{"formula": "CaMgGe", "sg": "P-62m", "case": "+2.4% uniaxial strain along [0001]", "xc": "r²SCAN", "theoretical band gap [eV]": 0.00}
{"formula": "K₃NaAg₂SbBi", "sg": "Imm2", "xc": "MS-B86bl", "theoretical band gap [eV]": 1.08}
{"formula": "CoGa₂SSe₃", "sg": "P1", "xc": "LDA+U", "remark": "not the ground state", "theoretical band gap [eV]": 1.28}
{"formula": "CH₄P₂Te", "sg": "P2₁2₁2", "case": "at 0.5 GPa", "xc": "HSE12s", "theoretical band gap [eV]": 0.87}
{"formula": "IrNi₄", "sg": "I4/mmm", "xc": "HSE", "theoretical band gap [eV]": 0.00}
{"formula": "ZrMnO₄", "sg": "P2₁/c", "case": "on the lattice of TiMnO4", "xc": "optB88-vdW", "theoretical band gap [eV]": 0.66}
{"formula": "C₄H₉PO₄Se", "sg": "Pc", "xc": "HSE06+D3", "theoretical band gap [eV]": 5.00}
{"formula": "Mn₃Co₄Ga", "sg": "P4/mmm", "xc": "PBEsol+DMFT", "theoretical band gap [eV]": 0.00}